According to r2SCAN+rVV10 shifted to the HSE06 gap, Tl2Zr(BO3)2 [R-3m] has a photon energy hν at the 1 per micron onset of direct absorption of 4.78 eV, a calculated offset of the absorption onset above the band gap of 0.00 eV, a photon energy hν at the 10 per micron onset of direct absorption of 4.83 eV, a direct absorption coefficient at 589 nm of 0.00 per μm and an ideal solar cell efficiency for a 0.5 μm thick absorber with direct absorption only of 0.0 %.

According to r2SCAN shifted to the HSE06 gap, Y2(SeO3)3 [P63/m] has a photon energy hν at the 1 per micron onset of direct absorption of 6.36 eV, a calculated offset of the absorption onset above the band gap of 0.14 eV, a photon energy hν at the 10 per micron onset of direct absorption of 6.53 eV, a direct absorption coefficient at 589 nm of 0.00 per μm and an ideal solar cell efficiency for a 0.5 μm thick absorber with direct absorption only of 0.0 %.

According to r2SCAN shifted to the HSE06 gap, rubidium molybdenum oxide (Rb2Mo2O7) [Ama2] has a photon energy hν at the 1 per micron onset of direct absorption of 4.91 eV, a calculated offset of the absorption onset above the band gap of 0.07 eV, a photon energy hν at the 10 per micron onset of direct absorption of 5.03 eV, a direct absorption coefficient at 589 nm of 0.00 per μm and an ideal solar cell efficiency for a 0.5 μm thick absorber with direct absorption only of 0.0 %.

According to r2SCAN+rVV10 shifted to the HSE06 gap, K3La2PrS6 [C2/m] (remark: 4f levels left out) has a photon energy hν at the 1 per micron onset of direct absorption of 3.66 eV, a calculated offset of the absorption onset above the band gap of 0.30 eV, a photon energy hν at the 10 per micron onset of direct absorption of 3.77 eV, a direct absorption coefficient at 589 nm of 0.00 per μm and an ideal solar cell efficiency for a 0.5 μm thick absorber with direct absorption only of 0.8 %.

At the r2SCAN shifted to the HSE06 gap level, silver magnesium aluminum sulfide (AgMg2AlS4) [I-42m] shows a photon energy hν at the 1 per micron onset of direct absorption of 3.86 eV, a calculated offset of the absorption onset above the band gap of 0.32 eV, a photon energy hν at the 10 per micron onset of direct absorption of 4.64 eV, a direct absorption coefficient at 589 nm of 0.00 per μm and an ideal solar cell efficiency for a 0.5 μm thick absorber with direct absorption only of 0.2 %.

At the r2SCAN shifted to the HSE06 gap level, sodium barium gallium sulfide (NaBaGaS3) [Pnma] shows a photon energy hν at the 1 per micron onset of direct absorption of 4.10 eV, a calculated offset of the absorption onset above the band gap of 0.54 eV, a photon energy hν at the 10 per micron onset of direct absorption of 4.47 eV, a direct absorption coefficient at 589 nm of 0.00 per μm and an ideal solar cell efficiency for a 0.5 μm thick absorber with direct absorption only of 0.1 %.

At the r2SCAN+rVV10 shifted to the HSE06 gap level, MoO2F2 [Cmcm] shows a photon energy hν at the 1 per micron onset of direct absorption of 5.56 eV, a calculated offset of the absorption onset above the band gap of 1.20 eV, a photon energy hν at the 10 per micron onset of direct absorption of 5.62 eV, a direct absorption coefficient at 589 nm of 0.00 per μm and an ideal solar cell efficiency for a 0.5 μm thick absorber with direct absorption only of 0.0 %.

At the r2SCAN shifted to the HSE06 gap level, Cu2UO2(PO4)2 [C2/m] shows a photon energy hν at the 1 per micron onset of direct absorption of 4.17 eV, a calculated offset of the absorption onset above the band gap of 0.13 eV, a photon energy hν at the 10 per micron onset of direct absorption of 4.23 eV, a direct absorption coefficient at 589 nm of 0.00 per μm and an ideal solar cell efficiency for a 0.5 μm thick absorber with direct absorption only of 0.0 %.

According to r2SCAN+rVV10 shifted to the HSE06 gap, C10H8N2O4Zn [P-1] has a photon energy hν at the 1 per micron onset of direct absorption of 3.87 eV, a calculated offset of the absorption onset above the band gap of 0.00 eV, a photon energy hν at the 10 per micron onset of direct absorption of 4.05 eV, a direct absorption coefficient at 589 nm of 0.00 per μm and an ideal solar cell efficiency for a 0.5 μm thick absorber with direct absorption only of 0.1 %.

At the r2SCAN+U+rVV10 shifted to the HSE06 gap level, rubidium lithium iron chloride (RbLiFe2Cl8) [C2/m] shows a photon energy hν at the 1 per micron onset of direct absorption of 3.62 eV, a calculated offset of the absorption onset above the band gap of 0.09 eV, a photon energy hν at the 10 per micron onset of direct absorption of 3.86 eV, a direct absorption coefficient at 589 nm of 0.00 per μm and an ideal solar cell efficiency for a 0.5 μm thick absorber with direct absorption only of 0.8 %.

According to r2SCAN+U shifted to the HSE06 gap, sodium manganese indium oxide (Na2MnIn2O6) [C2/m] has a photon energy hν at the 1 per micron onset of direct absorption of 3.89 eV, a calculated offset of the absorption onset above the band gap of 0.19 eV, a photon energy hν at the 10 per micron onset of direct absorption of 4.22 eV, a direct absorption coefficient at 589 nm of 0.00 per μm and an ideal solar cell efficiency for a 0.5 μm thick absorber with direct absorption only of 0.2 %.

At the r2SCAN+rVV10 shifted to the HSE06 gap level, C16H13N3O3 [R3] shows a photon energy hν at the 1 per micron onset of direct absorption of 3.81 eV, a calculated offset of the absorption onset above the band gap of 0.01 eV, a photon energy hν at the 10 per micron onset of direct absorption of 3.97 eV, a direct absorption coefficient at 589 nm of 0.00 per μm and an ideal solar cell efficiency for a 0.5 μm thick absorber with direct absorption only of 0.2 %.

At the r2SCAN shifted to the HSE06 gap level, hafnium fluoride (HfF4) [P42/m] shows a photon energy hν at the 1 per micron onset of direct absorption of 8.97 eV, a calculated offset of the absorption onset above the band gap of 0.69 eV, a photon energy hν at the 10 per micron onset of direct absorption of 9.48 eV, a direct absorption coefficient at 589 nm of 0.00 per μm and an ideal solar cell efficiency for a 0.5 μm thick absorber with direct absorption only of 0.0 %.

According to r2SCAN shifted to the HSE06 gap, CaHgSiO4·H2O [Cc] has a photon energy hν at the 1 per micron onset of direct absorption of 4.23 eV, a calculated offset of the absorption onset above the band gap of 0.44 eV, a photon energy hν at the 10 per micron onset of direct absorption of 5.04 eV, a direct absorption coefficient at 589 nm of 0.00 per μm and an ideal solar cell efficiency for a 0.5 μm thick absorber with direct absorption only of 0.0 %.

At the r2SCAN+U shifted to the HSE06 gap level, La3MoO6 [R-3] shows a photon energy hν at the 1 per micron onset of direct absorption of 3.11 eV, a calculated offset of the absorption onset above the band gap of 0.25 eV, a photon energy hν at the 10 per micron onset of direct absorption of 4.40 eV, a direct absorption coefficient at 589 nm of 0.00 per μm and an ideal solar cell efficiency for a 0.5 μm thick absorber with direct absorption only of 3.4 %.

According to r2SCAN shifted to the HSE06 gap, barium calcium vanadium oxide (BaCa2V2O8) [R-3] has a photon energy hν at the 1 per micron onset of direct absorption of 5.44 eV, a calculated offset of the absorption onset above the band gap of 0.05 eV, a photon energy hν at the 10 per micron onset of direct absorption of 5.46 eV, a direct absorption coefficient at 589 nm of 0.00 per μm and an ideal solar cell efficiency for a 0.5 μm thick absorber with direct absorption only of 0.0 %.

According to r2SCAN shifted to the HSE06 gap + SOC, Li3ScI6 [C2] has a photon energy hν at the 1 per micron onset of direct absorption of 3.17 eV, a calculated offset of the absorption onset above the band gap of 0.14 eV, a photon energy hν at the 10 per micron onset of direct absorption of 3.39 eV, a direct absorption coefficient at 589 nm of 0.00 per μm and an ideal solar cell efficiency for a 0.5 μm thick absorber with direct absorption only of 2.8 %.

According to r2SCAN+rVV10 shifted to the HSE06 gap, C20H13Br2P [P-1] has a photon energy hν at the 1 per micron onset of direct absorption of 3.79 eV, a calculated offset of the absorption onset above the band gap of 0.04 eV, a photon energy hν at the 10 per micron onset of direct absorption of 3.81 eV, a direct absorption coefficient at 589 nm of 0.00 per μm and an ideal solar cell efficiency for a 0.5 μm thick absorber with direct absorption only of 0.3 %.

At the r2SCAN+rVV10 shifted to the HSE06 gap level, Hg2Br3F [C2/m] shows a photon energy hν at the 1 per micron onset of direct absorption of 3.57 eV, a calculated offset of the absorption onset above the band gap of 0.32 eV, a photon energy hν at the 10 per micron onset of direct absorption of 4.38 eV, a direct absorption coefficient at 589 nm of 0.00 per μm and an ideal solar cell efficiency for a 0.5 μm thick absorber with direct absorption only of 0.9 %.

According to r2SCAN+rVV10 shifted to the HSE06 gap, cesium zinc oxide (Cs4ZnO3) [P21/c] has a photon energy hν at the 1 per micron onset of direct absorption of 3.44 eV, a calculated offset of the absorption onset above the band gap of 0.20 eV, a photon energy hν at the 10 per micron onset of direct absorption of 4.12 eV, a direct absorption coefficient at 589 nm of 0.00 per μm and an ideal solar cell efficiency for a 0.5 μm thick absorber with direct absorption only of 1.5 %.

At the r2SCAN+U shifted to the HSE06 gap level, Na2Ni2B12O21 [C2/c] shows a photon energy hν at the 1 per micron onset of direct absorption of 5.50 eV, a calculated offset of the absorption onset above the band gap of 0.06 eV, a photon energy hν at the 10 per micron onset of direct absorption of 7.95 eV, a direct absorption coefficient at 589 nm of 0.00 per μm and an ideal solar cell efficiency for a 0.5 μm thick absorber with direct absorption only of 0.0 %.

According to r2SCAN+rVV10 shifted to the HSE06 gap, C14H14Br2O2Se [P-1] has a photon energy hν at the 1 per micron onset of direct absorption of 2.97 eV, a calculated offset of the absorption onset above the band gap of 0.01 eV, a photon energy hν at the 10 per micron onset of direct absorption of 3.06 eV, a direct absorption coefficient at 589 nm of 0.00 per μm and an ideal solar cell efficiency for a 0.5 μm thick absorber with direct absorption only of 4.9 %.

According to r2SCAN shifted to the HSE06 gap, indium tantalum oxide (InTa3O9) [P21/m] has a photon energy hν at the 1 per micron onset of direct absorption of 4.85 eV, a calculated offset of the absorption onset above the band gap of 0.35 eV, a photon energy hν at the 10 per micron onset of direct absorption of 5.07 eV, a direct absorption coefficient at 589 nm of 0.00 per μm and an ideal solar cell efficiency for a 0.5 μm thick absorber with direct absorption only of 0.0 %.

At the r2SCAN shifted to the HSE06 gap level, Cs2KTbF6 [I4/m] (remark: 4f levels left out) shows a photon energy hν at the 1 per micron onset of direct absorption of 8.78 eV, a calculated offset of the absorption onset above the band gap of 0.07 eV, a photon energy hν at the 10 per micron onset of direct absorption of 9.74 eV, a direct absorption coefficient at 589 nm of 0.00 per μm and an ideal solar cell efficiency for a 0.5 μm thick absorber with direct absorption only of 0.0 %.

At the r2SCAN shifted to the HSE06 gap level, RbB3O5 [P212121] shows a photon energy hν at the 1 per micron onset of direct absorption of 7.90 eV, a calculated offset of the absorption onset above the band gap of 0.69 eV, a photon energy hν at the 10 per micron onset of direct absorption of 8.58 eV, a direct absorption coefficient at 589 nm of 0.00 per μm and an ideal solar cell efficiency for a 0.5 μm thick absorber with direct absorption only of 0.0 %.

According to r2SCAN shifted to the HSE06 gap, Ac2HfP2N6 [R-3m] has a photon energy hν at the 1 per micron onset of direct absorption of 3.70 eV, a calculated offset of the absorption onset above the band gap of 0.87 eV, a photon energy hν at the 10 per micron onset of direct absorption of 4.29 eV, a direct absorption coefficient at 589 nm of 0.00 per μm and an ideal solar cell efficiency for a 0.5 μm thick absorber with direct absorption only of 0.5 %.

According to r2SCAN shifted to the HSE06 gap + SOC, FrH2I [Pmmn] has a photon energy hν at the 1 per micron onset of direct absorption of 5.11 eV, a calculated offset of the absorption onset above the band gap of 0.05 eV, a photon energy hν at the 10 per micron onset of direct absorption of 5.34 eV, a direct absorption coefficient at 589 nm of 0.00 per μm and an ideal solar cell efficiency for a 0.5 μm thick absorber with direct absorption only of 0.0 %.

At the r2SCAN+rVV10 shifted to the HSE06 gap level, terbium bismuth chloride (TbBiCl6) [C2] (remark: 4f levels left out) shows a photon energy hν at the 1 per micron onset of direct absorption of 5.10 eV, a calculated offset of the absorption onset above the band gap of 0.03 eV, a photon energy hν at the 10 per micron onset of direct absorption of 5.14 eV, a direct absorption coefficient at 589 nm of 0.00 per μm and an ideal solar cell efficiency for a 0.5 μm thick absorber with direct absorption only of 0.0 %.

According to r2SCAN shifted to the HSE06 gap, potassium magnesium gallium fluoride (KMgGaF6) [Imma] has a photon energy hν at the 1 per micron onset of direct absorption of 8.34 eV, a calculated offset of the absorption onset above the band gap of 0.43 eV, a photon energy hν at the 10 per micron onset of direct absorption of 9.18 eV, a direct absorption coefficient at 589 nm of 0.00 per μm and an ideal solar cell efficiency for a 0.5 μm thick absorber with direct absorption only of 0.0 %.

According to r2SCAN shifted to the HSE06 gap, Dy6SeO12 [R-3] (remark: 4f levels left out) has a photon energy hν at the 1 per micron onset of direct absorption of 3.92 eV, a calculated offset of the absorption onset above the band gap of 0.16 eV, a photon energy hν at the 10 per micron onset of direct absorption of 5.52 eV, a direct absorption coefficient at 589 nm of 0.00 per μm and an ideal solar cell efficiency for a 0.5 μm thick absorber with direct absorption only of 0.1 %.

At the r2SCAN+rVV10 shifted to the HSE06 gap level, C11H12ClN3O [P-1] shows a photon energy hν at the 1 per micron onset of direct absorption of 3.30 eV, a calculated offset of the absorption onset above the band gap of 0.06 eV, a photon energy hν at the 10 per micron onset of direct absorption of 3.40 eV, a direct absorption coefficient at 589 nm of 0.00 per μm and an ideal solar cell efficiency for a 0.5 μm thick absorber with direct absorption only of 2.3 %.

At the r2SCAN shifted to the HSE06 gap level, SrCeSiO5 [C2/c] shows a photon energy hν at the 1 per micron onset of direct absorption of 4.42 eV, a calculated offset of the absorption onset above the band gap of 0.24 eV, a photon energy hν at the 10 per micron onset of direct absorption of 4.64 eV, a direct absorption coefficient at 589 nm of 0.00 per μm and an ideal solar cell efficiency for a 0.5 μm thick absorber with direct absorption only of 0.0 %.